Calculations on CoNiAs2 (001) (Pnnm, orthorhombic) (12.7 Å thick film) with GGA-PBE yield an average DOS within approximately ±0.2 eV of the Fermi level of 0.655 states/eV per atom.